Simulation summary

half-Heusler MgPdSb, (001) top surface, current in that plane and perpendicular to [110], single crystal with fully diffuse surfaces by r2SCAN + a Boltzmann size-effect model (remark: not checked against measurements; its bulk resistivity comes from a calculation that missed its lab check) => ρ(295 K) of a square wire, w = h = 5 nm 34.7 μΩ·cm, ρ(295 K) of a square wire, w = h = 10 nm 22.0 μΩ·cm, ρ(295 K) of a square wire, w = h = 20 nm 15.7 μΩ·cm
amorphous Si3N4 with 4.3 NH2 and 4.3 NH per nm², MoO2Cl2 adsorbed on a full inhibitor layer of hexafluoroacetylacetone (enol) (bound by Hhfac + NH2* → C5HO2F6* + NH3; 1.7 per nm²), 1.16 nm² cell by optB88-vdW//r2SCAN+rVV10 (remark: not checked against measurements; one patch of a glass that a learned potential made; the slab has a lower form) => molecular adsorption energy, E(surface + molecule) − E(surface) − E(molecule) -0.53 eV
a-Al2O3 (7.2 OH/nm²), reaction [C4H9O3P]H* + MoO2Cl2 → [C4H9O3P]MoOCl2(OH)* at a full inhibitor layer of butylphosphonic acid (bound by BuPO3H2 + OH* → PC4H10O3* + H2O; 5.4 per nm²), 1.11 nm² cell by r2SCAN+rVV10 (remark: not checked against measurements; an unconfirmed saddle; one patch of a glass that a learned potential made; the reference layer relaxed to a lower form; the slab has a lower form) => energy of the transition state with respect to the separated reactants 0.83 eV, activation energy from the adsorbed state 1.27 eV
3C-SiC (F-43m), C-site Ga, charge +2, 3 unpaired electrons by HSE06 (remark: its small supercell probably lowers the symmetry; from a small supercell, whose images affect the defect strongly) => distance between Ga and its 4 nearest Si neighbours 2.25 Å, harmonic gallium–silicon stretch constant for the 4 closest silicon atoms 11.4 eV/Å²
Rh (Fm-3m), randomly placed interstitial B atoms, 12.0 per 100 lattice sites by PBEsol => density 11.9 g/cm³, ΔV/V_0 vs. the defect-free crystal with equal site count (uncertainty ≥ 0.5 percentage points) 7.7 %
a-SiO2 (4.1 OH/nm²), reaction O-H* + HfCl4 → O-HfCl3* + HCl at a full inhibitor layer of butyltrihydroxysilane (bound by Si(nBu)(OH)3 + H* → SiC4H11O2* + H2O; 2.8 per nm²), 1.45 nm² cell, gas at 10 Pa by transition-state theory on ωB97M-V//r2SCAN+rVV10 (remark: not checked against measurements; one patch of a glass that a learned potential made; the slab has a lower form; with estimated vibrations) => log10 of the site-normalized net reaction rate in s⁻¹ at 150 °C, with competing channels neglected -3.9, log10 of the site-normalized net reaction rate in s⁻¹ at 250 °C, with competing channels neglected -0.7, log10 of the site-normalized net reaction rate in s⁻¹ at 350 °C, with competing channels neglected 1.4
reaction SiI* → I* + Si* on Si/Ti-terminated C54-TiSi2(131) (axes a < b < c) by rev-vdW-DF2 (remark: this method missed its lab check; the surface itself rearranges) => forward barrier E_a,fwd, referenced to the adsorbed reactant 0.26 eV
cyclo-C(C)CCHCHCH adsorbed on Ru(0001) by rev-vdW-DF2 => d(C_ads–Ru_surf), shortest 2.02 Å, longest C-C bond length in the adsorbate 1.49 Å, length of the C–H bond in the adsorbed state 1.09 Å
ordered Hf0.5Zr0.5O2 (Pc), H in an interstitial position, polar orthorhombic phase, Hf and Zr in alternate (001) planes, charge +1, C1 symmetry, local vibrational mode: the 3rd highest of 3, a bend or wag of H across its bond to O by HSE06 at r2SCAN's lattice (remark: may lie within the host's longitudinal optical band) => ω_harm 848 cm⁻¹
LiAg2Ge (Fm-3m), r2SCAN structure by PBEsol + Boltzmann transport with a constant mean free path (remark: the same calculation in r2SCAN missed its lab check) => apparent Hall density at T = 295 K based on the magnitude of the average R_H 2.96 ×10²² cm⁻³, Hall-effect mobility at 295 K per nm of carrier mean free path 1.75 cm²/(V s)
gaseous MoCl4(PMe3)2⁻, quartet, anion of: tetrachlorobis(trimethylphosphine)molybdenum by r2SCAN-D4//ωB97X-D3(BJ) (remark: the doublet is spin-contaminated, so the true gap may differ much) => E_elec(S = 1/2) − E_elec(S = 3/2) 0.56 eV
Ge-doped antipolar orthorhombic Pbca Hf0.5Zr0.5O2 with 6.25% of the cation sites occupied by Ge, clamped to the polar phase's (001) plane at +2% biaxial strain, in its own lowest orientation, one quasi-random Hf15Zr15Ge2O64 cell by PBEsol (remark: not checked against measurements) => energy relative to the polar o-phase (Pca2_1) film 26.0 meV per formula unit
fluorinated β-phase Ga2O3(010) with 11.6 F per square nanometre, reaction Ga* + 3 F* + Si(CH3)3(OCH3)(g) → Ga vacancy + GaF2(OCH3)(g) + SiF(CH3)3(g) at a top Ga atom (originally bonded to 3 F and 2 O), 1.37 nm² cell by HSE06-D3(BJ)//r2SCAN+rVV10 (remark: r2SCAN+rVV10 missed its lab check on which materials etch; the surface is metastable, as it has a lower form) => overall reaction energy per atom removed 4.04 eV
H3PO4-assisted hydrolysis of the Si–Si bond in the silicon cluster model SiH(SiH3)(OH)-SiH3 in aqueous solution, 3 further explicit waters, etchant at 1 mol/L, an alternative to the lowest path found, direct path with no adduct by ωB97M-V/SMD//B3LYP-D4 (remark: this method missed its lab check) => ΔG‡(25 °C, largest rise from reactants or any earlier minimum) 110.3 kJ mol⁻¹
O_i in a-In-Zn-O (In:Zn = 1:3), at a site where it rests at charge 0 as a peroxide ion, with O bonded to Zn at 2.06 Å, Zn at 2.06 Å, In at 2.40 Å, and O bonded to Zn at 1.96 Å, Zn at 2.16 Å, Zn at 2.24 Å by HSE06 (remark: a learned potential made the glass; not checked against measurements, and a related check on crystals missed; the RPA puts such levels lower in energy; one site in one model; includes a lasting rearrangement of the glass) => charge-state transition level (0/2-) under the CBM 0.66 eV
4-layer stack of H-MoTe2 in AbA BcB AbA BcB stacking, sites lettered from the bottom, anions in capitals by rev-vdW-DF2 (remark: not checked against measurements) => lattice constant a (taken from the isolated layer and kept fixed) 3.523 Å, binding energy per interface between layers 22.77 meV/Å², out-of-plane potential difference (top minus bottom, in vacuum) -58.2 mV, perpendicular 2D polarization P_⊥ (positive from bottom to top) -0.515 pC/m